r2SCAN+rVV10//rev-vdW-DF2 run on CH₃CH₂C(O)CHCHCCHCH/Mo(110) (remark: the same calculation in rev-vdW-DF2 missed its lab check) finished: formation energy (gas-phase references: CH₄, H₂O, H₂) = 5.29 eV